First-principles data

* reaction cymene* → cyclo[C(C(CH3)2)CHCHC(CH3)CHCH]* + H* on Ru(10-11), cymene: p-cymene: RPBE//rev-vdW-DF2 (remark: not checked against measurements) reaction energy for separately adsorbed reactants and products -0.27 eV